DFT results

* Sr₅PbTe₆ (P3̄1m): GAM calculated band gap 2.06 eV
* ilmenite NiTiO3 (R-3): PBEsol0 (remark: not the ground state) calculated band gap 4.67 eV
* SnPbGe₄Si₁₀ (Amm2): r2SCAN calculated band gap 0.58 eV
* dicobalt nitride (Co₂N) (Pnnm): HSE06 calculated band gap 0.00 eV
* Ag₅Au₂ (I4/mmm): LDA calculated band gap 0.00 eV
* MnCu₃Te₄ (P4̄2m), in the unit cell of MnFe₃Te₄: HSE06 calculated band gap 0.00 eV
* FeBi2O6 (Pnnm), at 20 GPa: SCAN+rVV10 calculated band gap 0.00 eV
* ordered NaBa₀.₅Sr₀.₅BO₃ (Cm), +2% biaxial strain parallel to (100): MS1 calculated band gap 4.23 eV